formula, symmetry, case, functional, remark, result, expt.
Sc-substituted wurtzite AlN (33.3% cation-site substitution), -, "(0001) film at -3% biaxial strain, one quasi-random Al32Sc16N48 cell", DFT-r2SCAN, not checked against measurements, unit-cell parameter a 3.166 angstrom; c-axis lattice parameter 5.179 angstrom, -
layered hexagonal (held flat) AlN with In on 16.7% of the cation sites, -, "clamped to the wurtzite phase's (0001) plane at +1% biaxial strain, one quasi-random Al40In8N48 cell", DFT (LDA), not checked against measurements, unit-cell parameter a 3.185 angstrom; c-axis lattice parameter 4.538 angstrom, -
rock-salt NbC, Fm-3m, -, DFT-r2SCAN, -, a-axis lattice constant 4.482 angstrom, a = 4.47 Å (face centered cubic)
180° domain wall on the (10-10) plane in wurtzite Al0.250In0.750N, -, "the zigzag inversion boundary IDB*, one random arrangement of 216 sites", r2SCAN+rVV10, -, a-axis length of the single-domain crystal 3.421 angstrom; single-domain lattice constant c 5.533 angstrom, -